First-principles data

* adatom-reconstructed clean Si(111)-2×2, reaction Si3H8(g) → Si3H7* + H* (dissociative adsorption; Si3H7 goes to the Si rest atom and H to the Si adatom) at an adatom and the nearest rest atom (bare Si and bare Si), A = 1.54 nm² per surface cell: r2SCAN+rVV10 length of the new Si-Si bond in the product 2.35 Å, length of the new H-Si bond in the product 1.50 Å
* otherwise H-covered 4H-SiC(0001), reaction SiCl4(g) → SiCl3* + Cl* (dissociative adsorption) at two neighbouring top atoms (bare Si and bare Si), 0.98 nm² cell: r2SCAN+rVV10 length of the new Si-Si bond in the product 2.55 Å, length of the new Cl-Si bond in the product 2.07 Å